DFT results

With r²SCAN, we obtain for Mg2Pd3Au (Cmmm) a magnitude of e²qQ/h at the Au site of 132 MHz and a highest-frequency Au NQR line of 68.5 MHz.
With r²SCAN, we obtain for Ba₈ZnIn₂ (No. 12) a magnitude of e²qQ/h at the In site of 134 MHz and a highest-frequency In NQR line of 21.7 MHz.
Calculations on SrIrInGa (No. 160) with r²SCAN yield a magnitude of e²qQ/h at the Ir site of 439 MHz and a highest-frequency Ir NQR line of 219 MHz.
With r²SCAN, we obtain for SrCa3Ir (C2/m) a magnitude of e²qQ/h at the Ir site of 209 MHz and a highest-frequency Ir NQR line of 104 MHz.